formula; symmetry; case; theory; remark; result
monoclinic As2Se3; -; interstitial copper atom; DD-RSH-CAM; "a lower state may be missing; less sure for a partly filled d or f shell; a charge may not be stable; this method missed its lab check"; "transition level ε(2+/1+) measured from the VBM 0.27 eV; transition level ε(2+/1+) measured down from the CBM 1.92 eV"
B3 AlP; -; germanium-for-phosphorus substitution; r2SCAN with HSE06 band edges; this method missed its lab check; "transition level ε(1+/0) measured from the VBM 0.41 eV; transition level ε(1+/0) measured down from the CBM 1.87 eV; transition level ε(0/1−) measured from the VBM 0.97 eV; transition level ε(0/1−) measured down from the CBM 1.31 eV"
monoclinic HfO2; P21/c; interstitial Co, net spin 2 μB at charge +1 and 1 μB at charge 0, in a metastable form at charge 0; DD-r2SCAN; -; "transition level ε(1+/0) measured from the VBM 5.39 eV; transition level ε(1+/0) measured down from the CBM 1.19 eV"
interstitial O in amorphous InGaZnO4 of low density (4.75 g/cm³); -; at a site where it rests at charge 0 as a peroxide ion, with O bonded to Zn at 2.01 Å, In at 2.25 Å, and O bonded to Ga at 1.90 Å, In at 2.27 Å; hybrid DFT (HSE06); "a learned potential made the glass; not checked against measurements, and a related check on crystals missed; one site in one model"; transition level ε(0/2−) measured from the VBM 1.60 eV
interstitial selenium within the layer of free-standing single-layer 1T-PtSe2; -; -; r2SCAN+rVV10 + spin-orbit coupling; "the same atoms are lower as another defect; such values missed their lab check"; "transition level ε(2+/1+) measured from the VBM -0.80 eV; transition level ε(2+/1+) measured down from the CBM 2.20 eV; defect level ε(+2/+1) with respect to the vacuum level -6.56 eV; transition level ε(1+/0) measured from the VBM 0.00 eV; transition level ε(1+/0) measured down from the CBM 1.40 eV; defect level ε(+1/0) with respect to the vacuum level -5.76 eV"
alpha-quartz SiO2; P3221; As on Si's site next to a vacancy of O, net spin 1 μB at charge 0 and 0 μB at charge -1; hybrid DFT (HSE06); -; "transition level ε(0/1−) measured from the VBM 5.38 eV; transition level ε(0/1−) measured down from the CBM 2.45 eV"
β-Ga2O3; C2/m; interstitial Pt; r2SCAN with HSE06 band edges; "a lower state may be missing; spin-orbit coupling matters here, and is left out; less sure for a partly filled d or f shell; the host's gap may be too narrow"; "transition level ε(2+/0) measured from the VBM 2.42 eV; transition level ε(2+/0) measured down from the CBM 1.78 eV"
free-standing InSe monolayer with Cu at the In site; -; -; rev-vdW-DF2; such values missed their lab check; "transition level ε(0/1−) measured from the VBM 1.21 eV; transition level ε(0/1−) measured down from the CBM 0.25 eV; defect level ε(0/-1) with respect to the vacuum level -4.95 eV; transition level ε(1−/2−) measured from the VBM 2.04 eV; transition level ε(1−/2−) measured down from the CBM -0.58 eV; defect level ε(-1/-2) with respect to the vacuum level -4.12 eV"